Calculated properties

Task: estimate the mBEEF result for the Ag$_{3}$Au$_{3}$Mg$_{2}$(100) surface (Immm) (film thickness 9.6 Å) (remark: doubtful).
Answer: density of states N(E) averaged over approximately E$_{F}$ ± 0.2 eV 0.316 states/eV per atom

Task: estimate the BLYP result for Ba$_{6}$InMg$_{2}$ (Fmmm).
Answer: density of states N(E) averaged over approximately E$_{F}$ ± 0.2 eV 0.835 states/eV per atom

Q: What does r²SCAN give for As$_{2}$SSc$_{6}$ (C2/m)?
A: The density of states N(E) averaged over approximately E$_{F}$ ± 0.2 eV is 0.897 states/eV per atom.

Q: What does r²SCAN give for the (110) surface of TaRuCoZn (F-43m) (16.9 Å film)?
A: The density of states N(E) averaged over approximately E$_{F}$ ± 0.2 eV is 0.419 states/eV per atom.